compound & space group & system & method & result \\
\hline
gallium aluminum antimonide Ga2Al5Sb7 & R3m & under biaxial strain of +2% in the (0001) plane & SevenNet-l3i5 (machine-learned potential) & volume 31 Å3/atom \\
magnesium palladium boride Mg2Pd6B & Fm-3m & under uniaxial strain of +1.5% in the [110] direction & SevenNet-l3i5 (machine-learned potential) & volume 15 Å3/atom \\
molybdenum iridium cobalt silicide Mo4IrCoSi2 & P-4m2 & - & PET-OMat-S (machine-learned potential) & volume 14 Å3/atom \\
Cd2BiPO6 & Cmc21 & - & DFT (LDA) & calculated band gap E_g 2.5 eV \\